crystal, space group, system, theory, remark, result
α-Al2O3, -, "Nb_Al, charge +1, spin 1/2, about C1 symmetry, nucleus: O with 3 Al at 1.86 to 1.99 Å and 1 Nb at 2.01 Å, 2.01 Å from the atom with the most spin", PBEsol on HSE06 geometries, -, isotropic ¹⁷O hyperfine coupling a 1.27 MHz; axial ¹⁷O hyperfine coupling b (A∥ = a + 2b) -7.55 MHz; net spin on the atom (in its Voronoi cell) 0.066 electrons
HfZrO4, "Pc, No. 7", "Co_Hf, polar orthorhombic phase, Hf and Zr in alternate (001) planes, charge +1, spin 1, about C1 symmetry, nucleus: O with 2 Hf at 2.01 to 2.23 Å and 1 Zr at 2.16 Å, 4.01 Å from the atom with the most spin", HSE, "a lower, rearranged state exists; the ground state is unsure", isotropic ¹⁷O hyperfine coupling a -4.05 MHz; axial ¹⁷O hyperfine coupling b (A∥ = a + 2b) -3.63 MHz; quadrupole coupling eQVzz/h of ¹⁷O 1.72 MHz; field-gradient asymmetry η 0.47; net spin on the atom (in its Voronoi cell) 0.039 electrons; net s spin on the atom (in its PAW sphere) 0.001 electrons
monoclinic HfO2, "P2_1/c, No. 14", "N_O–Nb_Hf complex, charge -1, spin 1/2, on the O site with 4 Hf at a mean 2.20 Å, about C1 symmetry, nucleus: O with 3 Hf at 2.14 to 2.21 Å and 1 Nb at 2.19 Å, 2.19 Å from the atom with the most spin", r2SCAN on HSE06 geometries, in a test radical the isotropic part was over 25% off the all-electron value, isotropic ¹⁷O hyperfine coupling a -2.67 MHz; axial ¹⁷O hyperfine coupling b (A∥ = a + 2b) -4.31 MHz
monoclinic ZrO2, -, "Sr_Zr–V_O complex, charge -1, spin 1/2, on the O site with 3 Zr at a mean 2.09 Å, about C1 symmetry, nucleus: O with 3 Zr at 2.07 to 2.15 Å, 2.15 Å from the atom with the most spin", DD-PBE0 on HSE06 geometries, -, isotropic ¹⁷O hyperfine coupling a -5.96 MHz; axial ¹⁷O hyperfine coupling b (A∥ = a + 2b) -2.38 MHz; net spin on the atom (in its Voronoi cell) 0.036 electrons
B1 MgO, -, "B_Mg–Ti_Mg complex, charge -1, spin 1, about Cs symmetry, nucleus: O with 4 Mg at 1.89 to 2.09 Å and 1 Ti at 2.08 Å, 2.08 Å from the atom with the most spin", HSE, -, isotropic ¹⁷O hyperfine coupling a 11.5 MHz; axial ¹⁷O hyperfine coupling b (A∥ = a + 2b) 1.42 MHz; quadrupole coupling eQVzz/h of ¹⁷O 3.76 MHz; field-gradient asymmetry η 0.12; net spin on the atom (in its Voronoi cell) -0.005 electrons; net s spin on the atom (in its PAW sphere) -0.003 electrons
A-La2O3, -, "Co_La, charge +2, spin 3, about Cs symmetry, nucleus: O with 1 Co at 1.84 Å and 3 La at 2.40 Å, 1.84 Å from the atom with the most spin", r2SCAN on HSE06 geometries, "a lower, rearranged state exists; in a test radical the isotropic part was over 25% off the all-electron value", isotropic ¹⁷O hyperfine coupling a -13.7 MHz; axial ¹⁷O hyperfine coupling b (A∥ = a + 2b) -3.82 MHz
alpha-quartz SiO2, P3221, "N on O's site next to interstitial Li, charge -1, spin 1/2, about C1 symmetry, nucleus: O with 2 Si at 1.60 to 1.66 Å, 1.66 Å from the atom with the most spin", PBEsol on HSE06 geometries, this charge is never the stable one, isotropic ¹⁷O hyperfine coupling a -79.8 MHz; axial ¹⁷O hyperfine coupling b (A∥ = a + 2b) -2.91 MHz; quadrupole coupling eQVzz/h of ¹⁷O -5.63 MHz; net spin on the atom (in its Voronoi cell) 0.035 electrons
beta-Ga2O3, C2/m, "Al on Ga's site next to Mg on Ga's site, charge 0, spin 1/2, on the Ga site with 6 O at a mean 2.00 Å and the Ga site with 6 O at a mean 2.00 Å, about C1 symmetry, nucleus: O with 1 Ga at 1.93 Å, 1 Al at 2.00 Å and 1 Mg at 2.17 Å, with the most spin", r2SCAN on HSE06 geometries, in a test radical the isotropic part was over 25% off the all-electron value, isotropic ¹⁷O hyperfine coupling a -87.2 MHz; axial ¹⁷O hyperfine coupling b (A∥ = a + 2b) -106 MHz
tetragonal SrTiO3, I4/mcm, "Al on Ti's site next to F on O's site, charge +1, spin 1/2, on the O site with 4 Sr and 2 Ti at a mean 2.49 Å, about C1 symmetry, nucleus: O with 2 Ti at 1.94 to 1.99 Å and 3 Sr at 2.62 to 2.83 Å, 2.83 Å from the atom with the most spin", HSE, some of the distortion may be the host's own, isotropic ¹⁷O hyperfine coupling a -6.00 MHz; axial ¹⁷O hyperfine coupling b (A∥ = a + 2b) -5.48 MHz; quadrupole coupling eQVzz/h of ¹⁷O -1.37 MHz; field-gradient asymmetry η 0.68; net spin on the atom (in its Voronoi cell) 0.031 electrons; net s spin on the atom (in its PAW sphere) 0.001 electrons
zircon-type HfSiO4, -, "Al_Si–F_O complex, charge +1, spin 1/2, about C1 symmetry, nucleus: O with 1 Si at 1.63 Å and 2 Hf at 2.11 to 2.32 Å, 2.79 Å from the atom with the most spin", r2SCAN on HSE06 geometries, in a test radical the isotropic part was over 25% off the all-electron value, isotropic ¹⁷O hyperfine coupling a -6.39 MHz; axial ¹⁷O hyperfine coupling b (A∥ = a + 2b) -7.96 MHz
wurtzite ZnO, -, "Ru_Zn, charge 0, spin 2, about Cs symmetry, nucleus: O with 3 Zn at 1.95 to 1.96 Å and 1 Ru at 2.19 Å, 2.19 Å from the atom with the most spin, mean of 2 alike", DD-PBE0 on HSE06 geometries, -, isotropic ¹⁷O hyperfine coupling a -16.9 MHz; axial ¹⁷O hyperfine coupling b (A∥ = a + 2b) -2.40 MHz; quadrupole coupling eQVzz/h of ¹⁷O -0.86 MHz; net spin on the atom (in its Voronoi cell) 0.126 electrons
tetragonal rutile SnO2, -, "Mo_Sn, charge 0, spin 1, about C2h symmetry, nucleus: O with 2 Sn at 2.05 to 2.06 Å and 1 Mo at 2.06 Å, 2.06 Å from the atom with the most spin, mean of 2 alike", HSE, -, isotropic ¹⁷O hyperfine coupling a 1.15 MHz; axial ¹⁷O hyperfine coupling b (A∥ = a + 2b) -2.47 MHz; quadrupole coupling eQVzz/h of ¹⁷O 5.68 MHz; field-gradient asymmetry η 0.40; net spin on the atom (in its Voronoi cell) 0.065 electrons; net p spin on the atom (in its PAW sphere) 0.018 electrons
C-type Y2O3, -, "Al_Y–Ca_Y complex, charge 0, spin 1/2, on the Y site with 6 O at a mean 2.28 Å and the Y site with 6 O at a mean 2.28 Å, about C1 symmetry, nucleus: O with 1 Al at 1.88 Å and 3 Y at 2.40 to 2.59 Å, 2.72 Å from the atom with the most spin", PBEsol on HSE06 geometries, "a lower, rearranged state exists", isotropic ¹⁷O hyperfine coupling a -9.02 MHz; axial ¹⁷O hyperfine coupling b (A∥ = a + 2b) -23.9 MHz; quadrupole coupling eQVzz/h of ¹⁷O -2.00 MHz; net spin on the atom (in its Voronoi cell) 0.159 electrons